Compound, Space group, Case, Method, Computed Eg [eV], lab value
TaRuN2 (tantalum ruthenium nitride), "Pmm2, #25", -, HSE06, 0.00, -
InAlMo2O8 (indium aluminum molybdenum oxide), "P-3m1, #164", "+1% biaxial strain in the (0001) plane, other dimensions held", DD-r2SCANH, 5.31, -
FrRbAg2TeSe, C2/m, -, SG4, 0.20, -
SrMg3O4, Cmmm, on the lattice of CaMg3O4, r2SCAN, 4.50, -
Pb2GeSSe2, "I4mm, #107", -, B3LYP, 1.73, -
Rb2SeBr4, "I4/mmm, #139", +2% biaxial strain in the (110) plane, GW (G0W0@PBE), 3.84, -
CuBiS2 (copper bismuth sulfide), "R-3m, #166", -, WC, 0.71, CuBiS2 (Pnma): band gap 1.65 eV (approximate value)
BaIn2Ga2, I4/mmm, -, PBEsol+SOC, 0.00, -
CaMnAs (calcium manganese arsenide), "P4/nmm, #129", -, rVV10, 0.00, -
AgNO3, R-3c, -, HSE06, 3.65, -
InGa3P2As2, "Pm, #6", -, PBEsol, 0.31, -
TiHf2S4Se2, "P-3m1, #164", -, HISS, 1.01, -
KMnSe2 (potassium manganese selenide), "I-4m2, #119", -, BEEF-vdW, 0.00, -
LaHI2, "P63/mmc, #194", -, HSE06+D3(BJ), 3.89, -
BaP (barium phosphide), "P-62m, #189", on the lattice of CaP, HSE06, 0.63, -
SrCd3O4 (strontium cadmium oxide), "Pm-3m, #221", -, optB86b-vdW, 0.00, -
KTlPdClBr3, "Pm, #6", -, RS-DDH, 3.58, -
Y4AsBiSb2, Cmmm, -, PBEsol, 0.00, -
YScIn2N4 (yttrium scandium indium nitride), "C2/m, #12", +1.2% biaxial strain in the (001) plane, DD-PBE0, 2.52, -
ScGa2AlN4 (scandium gallium aluminum nitride), "Amm2, #38", +0.75% uniaxial strain along [100], GW (G0W0@r2SCAN), 3.69, -
KGaSnS4, I-4, +0.75% biaxial strain in the (001) plane, CAM-B3LYP, 6.16, "unstrained KGaSnS4 (cubic, Pa-3): band gap 2.1 eV"
Ga3B2As4Sb, "R3m, #160", -, HSEsol, 0.00, -
In3BP3Sb, "P3m1, #156", -, PBEsol, 0.00, -
Sc2InAlN4 (scandium indium aluminum nitride), "P3m1, #156", -, DD-RSH-CAM, 2.99, -